Computed values

Compound	Symmetry	Case	Method	Remark	Result
Al₃O₃N with an amorphous structure	-	reaction Al-N + H2O → Al-OH + H-N of one molecule with one Al-N bond, scission of one typical 1.82 Å bond, first shell of attacked Al: 2 O + 2 N, of departing N: 4 Al, Al–N–Al angles involving this bond 106°, 115° and 127°	r2SCAN+rVV10	a learned potential made the glass; other bonds change too; the attacked bond doesn't fully break	zero-point vibrational energy (ZPVE) correction to the saddle-point energy relative to the free molecule and the gas-free glass 0.01 eV; zero-point energy correction to the reaction energy (relative to the free gas and the empty glass) 0.18 eV
normal Ge-Ge bond near the interface between Ge(001) and GeO₂	-	1.1 Å into the Ge from interface 1, at a site bonded to 3 Ge + 1 O, Fermi level at the VBM of Ge	DFT (r2SCAN)	one site in one model; not checked against measurements	formation energy from the neutral site as built, charge 0 0.00 eV
C in place of one Mo atom in the top plane of the stepped Mo(321) surface	-	C relaxes off the site	rev-vdW-DF2	this method missed its lab check on pure metals	substitution energy E_subst with CH₄ gas minus 2 H₂ as the C source and solid Mo as the Mo sink 0.84 eV; segregation energy relative to the equivalent site 4.0 Å below the surface (negative if this site is favored) -2.81 eV
initially bare C-type (bixbyite) In₂O₃(111) after 2-for-1 substitution of Cl for O at 5.1 O sites per square nanometer	-	removal of one surface atom as InCl3(g), cell area 1.78 nm²	r2SCAN+rVV10	not checked against measurements; a rebuilt layer, which a real surface needn't reach; an upper bound	minimum removal energy over the sites sampled, any ligands coming from the surface 1.08 eV
the aqueous cleavage of the Si-O bond of Si(OH)3-OSi(OH)3 (a cluster model of SiO2) by water	-	3 further explicit waters, in pure water, an alternative to the lowest path found, associative path	ωB97M-V/C-PCM//B3LYP-D4	this method missed its lab check	ΔG‡ at 25 °C (maximum rise in G from the reactants or any prior minimum) 86.3 kJ mol⁻¹
InGaZnO₄	P2/m	defect pair of a nitrogen atom occupying an oxygen lattice site and a vacancy on the oxygen sublattice (NO–VO), Ga and Zn ordered in rows, charge 0, spin 1/2, on the O site with 2 Ga and 2 Zn at a mean 1.99 Å and the O site with 2 Ga and 2 Zn at a mean 2.03 Å, about C1 symmetry, nucleus: Ga with 4 O at 1.90 to 2.07 Å, with the most spin	hybrid DFT (HSE06)	this charge is never the stable one; the isotropic part lacks core polarization	⁶⁹Ga A-tensor eigenvalue of least magnitude 1479 MHz; intermediate-magnitude principal value of the ⁶⁹Ga hyperfine tensor 1479 MHz; gallium-69 hyperfine parameter along the principal axis of strongest coupling 1625 MHz
water-solvated [Ni(C₂H₄NO₂)(OH)(H₂O)₃] complex	-	octahedral, triplet, ligand bound by 1 amine N and 1 carboxyl O; ligand, in any protonation state: glycinate	ωB97M-V/SMD//B3LYP-D4 with no outer waters	-	Wiberg bond index between Ni and the carboxyl O of the ligand 0.18; Ni–ligand Wiberg bond order (amine N donor) 0.23; WBI of the Ni–O(hydroxide) bond 0.25; WBI_min(Ni–OH2) 0.12; highest Wiberg bond index (WBI) between Ni and a coordinated water molecule 0.14
gaseous Se(SiMe3)F⁻	-	doublet, rearranged, anion of: fluoro(trimethylsilyl)selenium	ωB97X-D3(BJ)	-	zero point energy (ZPE) 3.076 eV
reaction Ti(CH3CH(CH3)O)2* + H* → Ti(CH3CH(CH3)O)* + CH3CH(CH3)OH* on N/Ti-terminated TiN(100)	-	-	r2SCAN+rVV10//rev-vdW-DF2	this method puts whole depositions too far uphill	energy of reaction with all species adsorbed separately 2.20 eV
Sn-substituted rutile TiO₂ (3 Sn_Ti per 8-f.u. cell)	-	one quasi-random cell, stress-free, space group Imm2, the ideal rutile cell's axes a ≤ b, single domain at 0 K and fixed strain	DFT-LDA	the same calculation in r2SCAN+rVV10 missed its lab check; functionals give different space groups; the cell is polar, so this may be a frozen ferroelectric's response; undoped rutile TiO2 comes out much too soft	mean static dielectric constant ε_0 53.1; zero-frequency relative permittivity along a 57.1; zero-frequency dielectric constant for E ∥ b 57.1; static permittivity ε_c 45.1
CuAl₂	I4/mcm	rhodium atom occupying a copper lattice site (RhCu)	DFT (r2SCAN)	not checked against measurements	E_f − E_f,min for Rh sites, Cu-rich limit bounded by zero native defect formation energy 0.00 eV; E_f − E_f,min for Rh sites, Al-rich limit bounded by zero native defect formation energy 0.00 eV; formation energy above that of the most favorable Rh site, for chemical potentials at the middle of their allowed range 0.00 eV
amorphous Ga2O3	-	O atom (bonded to 3 Ga; 3.11 Å from the defect) at an O vacancy (charge 0; the missing O was bonded to 3 Ga; nearest metals Ga at 1.1 Å, Ga at 1.7 Å, Ga at 2.6 Å, Ga at 3.1 Å and Ga at 3.5 Å)	HSE06 on r2SCAN geometries	such values missed their lab check; a learned potential made the glass; the sign means little, as η is near 1	¹⁷O quadrupolar coupling constant C_Q 6.15 MHz
LuSi	Cmcm	-	r2SCAN with spin–orbit coupling	not checked against measurements	squared Drude plasma frequency (ħω_p)² along a 5.98 eV²; square of the intraband plasma energy along the b axis 9.71 eV²; c-axis Drude plasma energy squared 38.4 eV²
Ta₂C	P-3m1	dissolved Si, chemical potentials bounded by the elemental phases or spontaneous vacancy formation, competing compounds not considered	PBEsol on r2SCAN geometries	the same calculation in r2SCAN missed its lab check	activation energy for Ta-vacancy-mediated diffusion at equilibrium under Ta-rich conditions, referenced to the most stable site 9.09 eV; equilibrium E_a for Ta-vacancy-assisted diffusion from the ground-state site, C-rich 7.31 eV
TaHCl₄ → TaCl₄ + H (gas phase)	-	-	r2SCAN-D4//ωB97X-D3(BJ)	not checked against measurements	BDE at 0 K 2.49 eV
Si(100)(2×1)-F, one F atop each dimer atom	-	etch step (*Si)2(*SiF)GeF → the surface without it + GeF2(g) (GeF2 leaving, with its neighbour's F; Ge in place of the reacting Si atom), cell area 1.18 nm²	RPBE//r2SCAN+rVV10	r2SCAN+rVV10 missed its lab check on barriers; a higher saddle may lie on the way; for the first to leave a perfect terrace; the saddle covers only part of the step; the saddle may be that of another motion	kinetic barrier 3.75 eV; reverse barrier height referenced to an intermediate 0.19 eV; overall activation barrier including product desorption (maximum energy increase from any state to a subsequent one) 3.75 eV
4H-SiC	P63mc	Co on Si's site, 4H polytype, charge 0, spin 1/2, on the hexagonal site of Si, about Cs symmetry, nucleus: C with 3 Si at 1.87 to 1.89 Å and 1 Co at 1.93 Å, 1.93 Å from the atom with the most spin, mean of 2 alike	r2SCAN on HSE06 geometries	may be spin-contaminated	site spin magnetisation (Voronoi-cell integration) -0.020 electrons
gas-phase reaction Hf(CH3)2Cp2 + SiCl(OSiH3)3 → Hf(CH3)Cp2Cl + Si(CH3)(OSiH3)3	-	second reactant: a molecular model of a chloride; surface modeled: silica	r2SCAN-D4//ωB97X-D3(BJ)	not checked against measurements	enthalpy of reaction at 298 K -114.8 kJ mol⁻¹
beta-Si3N4	P63/m	P on Si's site, charge -1, P relaxed off the site, like an interstitial beside a vacancy, no free-carrier scattering, 1e20 defects/cm³, averaged over directions	r2SCAN + T-matrix and Boltzmann transport	this method missed its lab check on dopants that give free carriers; the defect's scattering is probably a little low; this method makes the pure crystal's conductivity far too high	added lattice thermal resistivity Δ(1/κ_L) at 300 K 3.9 m K/kW
bare Pnma-NiSi(010) (shortest cell edge along b)	-	surface Si atom (bonded to 4 Ni and Si, and to Si of the adsorbate; 0.1 Å above the adsorbate-free surface's top heavy atom) beside intact adsorbed SiCl4, θ = 0.89 nm⁻²	RPBE ΔSCF on r2SCAN+rVV10 geometries	its lab check passed, but had no case like this; the thin slab distorts; the surface is metastable, as it has a lower form; at best metastable, as a reacted form is lower	Si 2p3/2 binding energy (referenced to the Fermi level, calibrated to one measured line) 99.37 eV; Si 2p3/2 core-level shift with respect to the substrate line -0.30 eV
polar orthorhombic (Pca21) HfO₂ with Y on 3.12% of the cation sites and F on 1.56% of the anion sites	-	mechanically free, single SQS configuration Hf₃₁YO₆₃F, uniform polarization flip, spacer layers turn polar and polar layers turn into spacers	DFT (PBEsol)	the same calculation in r2SCAN+rVV10 missed its lab check; another path to the same state is lower; real films switch at far lower fields	intrinsic coercive field from the maximum slope of the switching path, forward 16.6 MV/cm; ideal coercive field from the steepest point of the switching energy profile, backward 15.0 MV/cm
aminated monoclinic HfO2(001), with 3.8 bridging NH2 and 3.8 bridging OH per nm²	-	etch step *Hf + *NH2 + HF(g) + H2O(g) → *Hf-F + H2O(g) + NH3(g) (HF turning NH2 into NH3, with H2O as the proton's relay), 1.06 nm² cell	ωB97M-V//r2SCAN+rVV10	not checked against measurements; a better way to the gas may need less; the surface is metastable, as it has a lower form	combined desorption energy of the two gas-phase products 1.85 eV
anatase-type TiO₂ containing 1 oxygen vacancy and 2 Ti-site Y for every 12 formula units	-	lowest-energy arrangement identified, zero stress, space group P1, ideal anatase setting with a ≤ b, monodomain, clamped (constant-strain) response at 0 K	DFT-LDA	the same calculation in r2SCAN+rVV10 missed its lab check; the cell is polar, so this may be a frozen ferroelectric's response	mean static dielectric constant ε_0 34.0; zero-frequency relative permittivity along a 45.2; zero-frequency dielectric constant for E ∥ b 35.5; static permittivity ε_c 21.4
gas-phase dissociation As(OMe)3 → As(OMe)2 + OCH3	-	-	B2GP-PLYP-D3(BJ)//ωB97X-D3(BJ)	not checked against measurements	BDE at 0 K 3.31 eV
non-crystalline In-Zn oxide of metal composition In:Zn = 1:3	-	O atom (bonded to 2 In and 2 Zn at 1.98 to 2.25 Å), quenched structure 1, no defects	DFT (r2SCAN)	such values missed their lab check; a learned potential made the glass	¹⁷O quadrupolar coupling constant C_Q 1.79 MHz; electric field gradient asymmetry parameter 0.57
Os grown pseudomorphically on Ir(111)	-	1 ML coverage	r2SCAN+rVV10	-	work function Φ 5.63 eV; minimum first-layer–substrate Ir distance 2.63 Å; Bader charge per atom in the first layer 0.04 e; magnitude of the Hirshfeld spin population N↑ − N↓ per atom in the top layer 0.00 μ_B; d-band center of the top layer relative to the Fermi level -1.74 eV
6-atom Mo cluster on the W(110) surface	-	energetically preferred flat adsorption geometry	r2SCAN+rVV10	the program warned about an electronic state	shortest Mo-Mo distance in the cluster 2.50 Å; shortest distance to a surface W atom 2.52 Å; net Bader charge of the cluster -0.38 e; cluster-projected net spin moment, Hirshfeld scheme 1.2 μ_B; metal–support adhesion energy of the whole cluster, with the free cluster held in its adsorbed shape (positive if bound) 22.61 eV
alpha-quartz SiO2	P3221	interstitial Si, net spin 0 μB at charge +2 and 1 μB at charge +1, in a metastable form at charge +1	DFT (r2SCAN)	one vibration describes it poorly; from an extrapolated curve; such barriers missed their lab check, and real ones can be far lower	classical electron-capture energy barrier from the crossing of the configuration-coordinate curves, initial charge +2 0.30 eV
Mg-substituted polar orthorhombic Hf₀.₅Zr₀.₅O₂ with Mg on 3.12% of cation sites and 1.56% of the O sites vacant to compensate it	-	(001) film, ε_xx = ε_yy = -1%, single SQS cell (Zr₁₆Hf₁₅MgO₆₃)	DFT (r2SCAN)	not checked against measurements	mean static dielectric constant at fixed strain 22.7; ε_⊥ (static, normal to the film plane, fixed strain) 24.7; orientationally averaged ε_∞ 4.81; ε_a at fixed strain (static, long axis) 19.6; static relative permittivity ε_r along the b axis at constant strain 23.7; κ along the polar axis c (static, fixed strain) 24.7
gaseous SF3	-	name: sulfur trifluoride	ωB97X-D3(BJ)	-	zero point energy (ZPE) 0.199 eV
intermediate minimum on the potential energy surface for the gas-phase ligand exchange IrF₆ + BH₃ → IrHF₅ + BH₂F	-	quartet, whose only reacting bonds are the old Ir-F and the new B-F	PBE0-D3(BJ)//ωB97X-D3(BJ)	not checked against measurements; strong spin-orbit coupling is left out	298 K enthalpy referenced to the isolated reactants -62.8 kJ mol⁻¹
gas-phase dissociation Se(OH)(OiPr) → Se(OH) + OiPr	-	-	CCSD(T)//ωB97X-D3(BJ)	not checked against measurements	BDE at 0 K 2.60 eV